First-principles data

At the HISS level, AuZn3 (space group Pm-3m) (on the lattice of AuNi3) shows a lowest q = 0 optical phonon frequency ν_opt (minus sign if imaginary) of 135.0 cm⁻¹.
According to PBEsol, RuBaAs (space group P4/nmm) has a lowest q = 0 optical phonon frequency ν_opt (minus sign if imaginary) of 64.77 cm⁻¹.